Calculated properties

Compound & Symmetry & Case & Theory & Remark & Result \\
\hline
equilibrium in water between reactants [TaF$_4$(OH)$_2$]⁻ + HF and products [TaF$_5$(OH)]⁻ + H$_2$O & - & - & PBE0-D3(BJ)/SMD//B3LYP-D4 with 12 explicit outer waters & not checked against measurements, and ωB97M-V/SMD's mean absolute error on binding constants is 1.8 log units & decadic logarithm of K$_{eq}$ at 25 °C 3.5 \\
Chevrel-phase NaMo$_6$Se$_8$ & - & structure optimized with r2SCAN & r2SCAN+SOC + Boltzmann transport with a constant mean free path & not checked against measurements & relative resistivity change in a transverse magnetic field (orbital effect, averaged over three axes, B times mean free path of 100 T nm) 1.1 %; relative resistivity change in a transverse magnetic field (orbital effect, averaged over three axes, B times mean free path of 1000 T nm) 32 %; orbital LMR at B × MFP = 100 T nm (mean of three axes) 0.65 %; orbital LMR at B × MFP = 1000 T nm (mean of three axes) 18 % \\
CH$_2$OH* on Pt(111) & - & - & rev-vdW-DF2 & this method missed its lab check & formation energy (gas-phase references: CH$_4$, H$_2$O, H$_2$) 0.80 eV \\
amorphous SiO2 with 4.1 OH per nm² & - & H2O adsorbed on a full inhibitor layer of butylphosphonic acid (bound by BuPO3H2 + OH* → PC4H10O3* + H2O; 3.4 per nm²), 1.45 nm² cell & r2SCAN+rVV10 & this method missed its lab check on layers' densities and losses; one patch of a glass that a learned potential made; the slab has a lower form & E$_{ads}$ of the molecule (negative = bound) -0.86 eV \\
B1-phase Al$_{0.67}$Sc$_{0.33}$N with Mg occupying 2.08% and Ti occupying 2.08% of cation sites & - & 0 GPa, Al$_{30}$Sc$_{16}$TiMgN$_{48}$ quasirandom supercell, single configuration & r2SCAN+rVV10 & - & average volume per cation 18.81 Å³ \\
amorphous In-Ga-O with In:Ga = 1:1 & - & O atom (bonded to 1 In and 2 Ga; 3.70 Å from the defect) at an O vacancy holding one H (charge +1; as H on metal; the missing O was bonded to 2 In and 1 Ga; nearest metals In at 1.8 Å, In at 2.0 Å, Ga at 2.8 Å, In at 3.6 Å and Ga at 3.7 Å) & r2SCAN & such values missed their lab check; a learned potential made the glass; includes a lasting rearrangement of the glass & electric quadrupole coupling constant C_Q of the O-17 nucleus 4.68 MHz; quadrupolar asymmetry parameter η$_Q$ 0.44 \\
diamond cubic Si & Fd-3m & interstitial N next to interstitial O, charge 0, spin 1/2, about Cs symmetry, nucleus: N with 3 Si at 1.72 to 1.75 Å, part of the defect, 1.72 Å from the atom with the most spin & HSE06 & this charge is never the stable one & N$_p$↑ − N$_p$↓ in the atom's PAW sphere 0.006 electrons \\
gas-phase dissociative ionization e⁻ + Mo(tBu)Cl5 → MoCl5⁺ + tBu + 2 e⁻ & - & - & PBE0-D3(BJ)//ωB97X-D3(BJ) & not checked against measurements; the neutral has a lower form & E$_{th}$ (thermochemical, 0 K) 9.25 eV \\
surface reaction NCCHO_ads → CHCN_ads + O_ads on single-crystal Cu(111) & - & - & r2SCAN+rVV10//rev-vdW-DF2 & not checked against measurements & ΔE$_r$ (each adsorbed species calculated separately) -0.37 eV \\
clean 2×1 surface of pseudomorphic Si$_{0.75}$Ge$_{0.25}$(001) with the Si in-plane lattice parameter (in-plane strain −1.0%) & - & reaction As (adatom) + Si (top layer) → As (top layer) + Si (adatom) (an adatom's exchange into the top layer), lateral cell area of 2.36 nm² & transition-state theory on r2SCAN+rVV10 & not checked against measurements; a bare dimer is flat rather than buckled in some state; one random arrangement of the alloy & lg(k/s⁻¹) at 400 °C 3.3; lg(k/s⁻¹) at 600 °C 5.6; lg(k/s⁻¹) at 800 °C 7.0; lg(k/s⁻¹) at 1000 °C 8.0 \\
polar orthorhombic (Pca21) ZrO2 with In on 12.5% of the cation sites and Ta on 12.5% of the cation sites & - & stress-free, one quasi-random Zr24In4Ta4O64 cell, single domain, axis 1 the long one and 3 along the polarization as counted from fluorite & HSE06 & not checked against measurements & stiffness coefficient C44 84 GPa; stiffness coefficient C55 68 GPa; stiffness coefficient C66 110 GPa \\
second saddle point on the path by which water, aided by NH$_3$, cleaves the In–As bond of the InAs model compound In(OH)$_2$(H$_2$O)-AsH$_2$ in aqueous solution & - & 3 further explicit waters, etchant at 1 mol/L, a path on which the metal first binds the new group; at this point: 3 H transfers & B3LYP-D4/C-PCM & - & In(central)–As(leaving) bond length 2.637 Å; imaginary frequency magnitude 1146 cm-1 \\